DFT results

| Formula | Space group | System | Theory | Remark | Result |
|---|---|---|---|---|---|
| single Pb adatom on Cl-terminated Si(111) (one Cl per surface Si atom) | - | - | transition-state theory on rev-vdW-DF2 with r2SCAN+rVV10's prefactor | the same calculation in r2SCAN+rVV10 missed its lab check on barriers | site-to-site jump frequency per path along the easiest direction at 25 °C 5.5e+06 s⁻¹; site-to-site jump frequency per path along the easiest direction at 100 °C 7.6e+07 s⁻¹; site-to-site jump frequency per path along the easiest direction at 250 °C 1.5e+09 s⁻¹; site-to-site jump frequency per path along the easiest direction at 400 °C 7.8e+09 s⁻¹ |
| Si dangling bond (backed by two Si and one O) with added H near the interface of SiO2 on Si(001) under 1.5% biaxial tension | - | 0.8 Å into the Si from interface 2 | r²SCAN | one site in one model; a lower structure may be missing; the same calculation in HSE06 missed its lab check | energy of the passivation reaction with respect to free H2 molecules, for a Fermi level at the center of the Si bandgap (negative values exothermic) -1.06 eV |
| CH2OH adsorbed on Ru(0001) precovered with 3.1 Me-amd per nm² | - | 1.59 nm² cell, Me-amd: N,N'-dimethylacetamidinate | optB88-vdW//rev-vdW-DF2 | the same calculation in rev-vdW-DF2 missed its lab check on clean surfaces; the clean surface's cell may differ in width | E_ads − E_ads(clean surface), positive if weaker 0.46 eV |
| Bi substituted at the Ni position in non-crystalline Ni60Nb40 | - | mean over sites | PBEsol on r2SCAN geometries | not checked against measurements; a learned potential made the glass; only 2 sites gave a value | energy of substitution with Bi and Ni chemical potentials taken from the bulk elements 1.95 eV |
| quartz (SiO2) | P3_221 | Mg_{Si}-Hf_{Si} pair, in its lowest form at each charge | DD-r2SCAN | the pair may not be bound; not checked against measurements | minimum principal component of the elastic dipole tensor, charge state -2, Fermi level at the valence band maximum (positive for expansion) -6.2 eV; intermediate principal component of the defect elastic dipole in charge state -2, Fermi energy at the valence-band maximum, positive for a defect that expands the host 9.1 eV; largest principal value of the elastic dipole tensor in charge state -2 with the Fermi level at the VBM (positive for lattice expansion) 20.3 eV |
| dissociation of adsorbed Si2H6 into adsorbed SiH3SiH2 and H on F-precovered Mo(110) (7.1 F atoms per nm²) | - | 1.12 nm² cell | r2SCAN+rVV10//rev-vdW-DF2 | the same calculation in rev-vdW-DF2 missed its lab check on clean surfaces' barriers; the layer rearranges into a higher form than its reference, and a lower one may exist; an adsorbate has partly split | E_a,rev (from separately adsorbed products) 0.21 eV |
| a-In-Zn-O (cation ratio In:Zn = 2:1) | - | Zn atom (bonded to 4 O; to 5 O without the defect; 3.78 Å from the defect) at interstitial H (charge +1; as a hydroxyl; nearest metals Zn at 2.4 Å, Zn at 2.6 Å, In at 2.7 Å, In at 2.9 Å and In at 2.9 Å) | HSE06 on r2SCAN geometries | such values missed their lab check; a learned potential made the glass | ⁶⁷Zn NMR quadrupolar coupling parameter C_Q -21.8 MHz |
| wurtzite AlN | P6_3mc | V_{Al}-S_{N} pair, charge +1, spin 3/2, about Cs symmetry, nucleus: Al with 4 N at 1.88 to 1.90 Å, 1.88 Å from the atom with the most spin | r2SCAN on HSE06 geometries | the ground state is unsure; the isotropic part lacks core polarization | ²⁷Al isotropic hyperfine coupling constant -9.44 MHz; ²⁷Al anisotropic hyperfine constant b (A∥ = a + 2b) 0.22 MHz |
| CH3CCHC(CH2)O* → CH3CCHCCH2* + O* step on the (101) face of Al/Cu-terminated θ-CuAl2 | - | - | optB88-vdW//rev-vdW-DF2 | the same calculation in rev-vdW-DF2 missed its lab check | E_a from the adsorbed reactant 0.35 eV |
| m-ZrO2 | - | N_{O}-Ga_{Zr} pair, charge +1, spin 1/2, on the O site with 3 Zr at a mean 2.09 Å, about C1 symmetry, nucleus: Zr with 6 O at 2.03 to 2.30 Å and 1 N at 2.23 Å, 2.23 Å from the atom with the most spin | DD-PBE0 on HSE06 geometries | this charge is never the stable one | C_Q(⁹¹Zr) -53.0 MHz; ∫(ρ↑ − ρ↓) dV over the atom's Voronoi cell -0.010 electrons |
| wz-Al0.75Sc0.25N with Hf and compensating vacancies on 6.25% and 2.08% of the cation lattice sites, respectively | - | (0001) film at +2% biaxial strain, one quasi-random Al32Sc12Hf3N48 cell, uniform polarization reversal through the layered hexagonal structure | r2SCAN+rVV10 | - | mean displacement of the anion sublattice relative to the cation sublattice 0.811 Å; effective charge of an anion over its travel -3.10 e |
| V_S–2H complex near the a-Al2O3/monolayer MoS2 interface | - | 1.5 Å into the monolayer MoS2 from interface 1 | HSE06+D3(BJ) | one site in one model | net spin magnetic moment in charge state +1 1 μ_B; Hirshfeld spin moment of the Mo atom carrying the most spin, charge state +1 0.73 μ_B |